Simulation summary

We ran r2SCAN meta-GGA on tetragonal Sr2Cu4AlSi3 (P-4m2) and found that its Cu 3d orbital occupancy per atom is 9.7, its mean energy of the filled copper 3d states measured from the Fermi level is -3.52 eV, its Al 3p orbital occupancy per atom is 2.5, its mean energy of the filled aluminum 3p states measured from the Fermi level is -3.07 eV, its Si 3p orbital occupancy per atom is 3.5 and its mean energy of the filled silicon 3p states measured from the Fermi level is -2.75 eV.